{"compound": "Eu2SiN2O2", "space_group": "P-3m1", "method": "DFT (PBEsol)", "length of lattice vector a [angstrom]": 3.763, "unit-cell edge length c [angstrom]": 8.930, "calculated density [g/cc]": 5.946, "average nearest-neighbour interatomic distance [angstrom]": 1.986, "minimum first-shell coordination distance d_min of Eu [angstrom]": 2.269, "longest Eu–X distance (X = first-shell neighbor) [angstrom]": 2.563}
{"compound": "InB3AsSb3", "space_group": "Amm2", "method": "PBEsol+D3(BJ)", "remark": "doubtful: the gap is so narrow that the bands may be crossed or inverted", "theoretical min. direct gap [eV]": 0.100}